Calculated properties

Within PBEsol, ordered Ta5Mo0.5W0.5 in C2/m is found to have a density of states within about 0.4 eV of the Fermi energy of 1.113 states/eV per atom.
Within HSE06, ZrS in Cmcm is found to have a density of states within about 0.4 eV of the Fermi energy of 0.289 states/eV per atom and an ω_max(Γ) of the simulation cell of 350.5 cm^-1.
HfTa2Zr3N6 in P-6m2 (in the HfTa2Nb3N6 lattice) was studied in HSE06, where its density of states within about 0.4 eV of the Fermi energy equals 0.284 states/eV per atom.
Within vdW-DF-cx, PtPd2Ga in Fmmm is found to have a density of states within about 0.4 eV of the Fermi energy of 0.600 states/eV per atom.
Within r2SCAN, Zn2Sn2Bi3As in C2 is found to have a density of states within about 0.4 eV of the Fermi energy of 0.078 states/eV per atom, a polycrystalline shear modulus in the Voigt-Reuss-Hill approximation of 21.88 GPa, a Young's modulus (Voigt–Reuss–Hill average) of 56.33 GPa, an ω_max(Γ) of the simulation cell of 224.0 cm^-1, a Poisson's ratio (Voigt–Reuss–Hill average) of 0.287 and an isotropic aggregate V_P of 3.253 km s⁻¹.
Within r²SCAN+D3(BJ), Hf2SnPtSe8 in P2/m (uniaxial strain ε = -2.4% along [100]) is found to have a density of states within about 0.4 eV of the Fermi energy of 0.194 states/eV per atom, an energy difference ΔE with respect to the unstrained lattice of 3.375 meV per atom and a stress along the uniaxial loading direction (positive for tension) of -1.919 GPa.
AlPt in Pmma was studied in PBEsol, where its density of states within about 0.4 eV of the Fermi energy equals 0.315 states/eV per atom and its ω_max(Γ) of the simulation cell equals 301.4 cm^-1.
Within HSE06, Zr8Co2NiPd in P422 is found to have a density of states within about 0.4 eV of the Fermi energy of 0.853 states/eV per atom, an ω_max(Γ) of the simulation cell of 209.9 cm^-1 and an enthalpy of mixing ΔH_mix from the I422 end members Zr4CoNi and Zr4CoPd of -4.681 meV per atom.
Within rVV10, ordered PtTe0.5S1.5 in P-3m1 is found to have a density of states within about 0.4 eV of the Fermi energy of 0.225 states/eV per atom, a polycrystalline shear modulus in the Voigt-Reuss-Hill approximation of 28.52 GPa, a Young's modulus (Voigt–Reuss–Hill average) of 71.42 GPa, an elastic stiffness coefficient c11 of 157.7 GPa, an elastic stiffness coefficient c12 of 52.27 GPa and an elastic stiffness coefficient c13 of 31.48 GPa.
Within GFN1-xTB (tight binding), TaWMo2S8 in P3m1 ((0001) plane strained biaxially by +1.5%) (remark: doubtful: it relaxed to a cell whose proportions differ from the given one's by over 8%) is found to have a density of states within about 0.4 eV of the Fermi energy of 0.237 states/eV per atom, an energy difference ΔE with respect to the unstrained lattice of 4.958 meV per atom and a mean in-plane stress (negative in compression) of 2.901 GPa.
Within PBEsol, Hf6ZnAg5 in Cmm2 is found to have a density of states within about 0.4 eV of the Fermi energy of 0.487 states/eV per atom, a polycrystalline shear modulus in the Voigt-Reuss-Hill approximation of 52.22 GPa, a Young's modulus (Voigt–Reuss–Hill average) of 138.2 GPa, a Poisson's ratio (Voigt–Reuss–Hill average) of 0.323, an isotropic aggregate V_P of 4.010 km s⁻¹ and a transverse wave speed c_T in a polycrystalline solid of 2.050 km s⁻¹.
TiSnPt2Se8 in P2/m was studied in optB88-vdW, where its density of states within about 0.4 eV of the Fermi energy equals 0.287 states/eV per atom.
Within PBEsol, Ca2Co4B4ON in Cmmm (uniaxial strain ε = +2.4% along [100]) is found to have a density of states within about 0.4 eV of the Fermi energy of 0.543 states/eV per atom, an energy difference ΔE with respect to the unstrained lattice of 5.451 meV per atom and a stress along the uniaxial loading direction (positive for tension) of 6.931 GPa.
Within r2SCAN, VRuCoPt in P-1 is found to have a density of states within about 0.4 eV of the Fermi energy of 0.744 states/eV per atom.
Within PBEsol, Y6Ge2Te3Se in C2 is found to have a density of states within about 0.4 eV of the Fermi energy of 0.330 states/eV per atom, an ω_max(Γ) of the simulation cell of 212.4 cm^-1 and an enthalpy of mixing ΔH_mix from the Immm end members Y3GeTe2 and Y3GeSe2 of 10.56 meV per atom.
Sc2BN3 in C2/m was studied in r2SCAN, where its density of states within about 0.4 eV of the Fermi energy equals 0.128 states/eV per atom.
ScAg4 in I4/m was studied in PBEsol, where its density of states within about 0.4 eV of the Fermi energy equals 0.331 states/eV per atom and its ω_max(Γ) of the simulation cell equals 219.2 cm^-1.
TaMo3S4Se4 in P3m1 was studied in GFN1-xTB (tight binding) (remark: doubtful: it relaxed to a cell whose proportions differ from the given one's by over 8%), where its density of states within about 0.4 eV of the Fermi energy equals 0.306 states/eV per atom.
La2PdSi3 in C2 was studied in HSEsol, where its density of states within about 0.4 eV of the Fermi energy equals 0.344 states/eV per atom.
CaCdCu4O6 in Pmm2 (-3% biaxial strain in the (100) plane) was studied in OFR2, where its density of states within about 0.4 eV of the Fermi energy equals 0.289 states/eV per atom.
Mg3Y6Al2In in Immm (+1.5% shear deformation between [010] and [001]) was studied in HSE06, where its density of states within about 0.4 eV of the Fermi energy equals 0.467 states/eV per atom, its energy difference ΔE with respect to the unstrained lattice equals 1.147 meV per atom and its σ_shear equals 0.963 GPa.
Rh6CuNiAl4 in I4/mmm (under biaxial strain of -2.25% in the (100) plane, other dimensions fixed) was studied in HSE06, where its density of states within about 0.4 eV of the Fermi energy equals 0.271 states/eV per atom, its spin polarization P close to the Fermi level equals -7.05 %, its maximum local spin moment equals 1.350 μ_B, its energy difference ΔE with respect to the unstrained lattice equals 21.30 meV per atom and its mean in-plane stress (negative in compression) equals -12.48 GPa.
Within LDA, TaCu3 in P4/mmm is found to have a density of states within about 0.4 eV of the Fermi energy of 1.352 states/eV per atom.
InBiS2 in C2/m (4 GPa) was studied in r2SCAN (remark: doubtful), where its density of states within about 0.4 eV of the Fermi energy equals 0.120 states/eV per atom and its ω_max(Γ) of the simulation cell equals 357.0 cm^-1.
Within vdW-DF2, Sr2Au4ZnAgAl4 in C2/m is found to have a density of states within about 0.4 eV of the Fermi energy of 0.383 states/eV per atom.
Within vdW-DF3-opt2, HfMo3S6Te2 in P3m1 is found to have a density of states within about 0.4 eV of the Fermi energy of 0.202 states/eV per atom.
Within rev-vdW-DF2, CaRh3GaGe in P-6m2 is found to have a density of states within about 0.4 eV of the Fermi energy of 0.500 states/eV per atom.
Within HSE06, Fe3N2 in I4/mmm (uniaxial strain ε = -0.75% along [100]) (remark: not the ground state) is found to have a density of states within about 0.4 eV of the Fermi energy of 0.325 states/eV per atom, a maximum local spin moment of 3.765 μ_B, an energy difference ΔE with respect to the unstrained lattice of 0.515 meV per atom and a stress along the uniaxial loading direction (positive for tension) of -2.146 GPa.
Within rMS-RPBEl, Nb2Mo2SSe7 in P3m1 is found to have a density of states within about 0.4 eV of the Fermi energy of 0.386 states/eV per atom.
Sc2RuAg2 in I4/mmm was studied in HSE06, where its density of states within about 0.4 eV of the Fermi energy equals 0.355 states/eV per atom.
ZrNi2Si2 in Fmmm was studied in MS-B86bl, where its density of states within about 0.4 eV of the Fermi energy equals 0.589 states/eV per atom.
Within PBEsol+D3(BJ)-ATM, CsTaF3 in Pm-3m (in the CsVF3 lattice) (remark: doubtful: a missing or small moment may come from starting with too little spin, or none) is found to have a density of states within about 0.4 eV of the Fermi energy of 0.767 states/eV per atom.